Simulation summary

- NaCo₂SbO₄ [#129]: PBE+U formation energy -1.51 eV atom⁻¹